DFT results

DFT-PBEsol gives CsRbMg3SiAs4 (P2) (+3% shear strain between [010] and [100]) a lowest optical phonon at the zone centre (negative if imaginary) of 41.29 cm⁻¹.
DFT (r2SCAN) predicts that AlGeO3 (P-31m, #162) (P = 5 GPa) has a lowest optical phonon at the zone centre (negative if imaginary) of 204.4 cm⁻¹, a mean lattice thermal conductivity at 300 K of 53.15 W/(m K), a lattice thermal conductivity across the c axis at 300 K of 60.41 W/(m K), a lattice thermal conductivity along the c axis at 300 K of 38.61 W/(m K) and a mean lattice thermal conductivity at 300 K with a single isotope of each element of 55.29 W/(m K).